[DFT-PBEsol] BiScO₃ (bismuth scandium oxide) (Pnma, orthorhombic), -3% axial strain in the [100] direction: longest distance from Sc to its first shell of neighbours = 2.122 Å, mean transverse strain = 1.014 %
[DFT-r2SCAN] ScTaO₄ (scandium orthotantalate) (Cmc2₁, orthorhombic), +1.2% axial strain in the [100] direction: longest distance from Sc to its first shell of neighbours = 2.562 Å, mean transverse strain = -0.462 %
[DFT-PBEsol] ScNbNi₂ (Pm, monoclinic), -2.4% axial strain in the [100] direction: longest distance from Sc to its first shell of neighbours = 2.657 Å, mean transverse strain = 0.785 %
[DFT-PBE] Sc4InAlN6 (C2/m), -2% uniaxial strain along [001]: longest distance from Sc to its first shell of neighbours = 2.301 Å, mean transverse strain = 0.447 %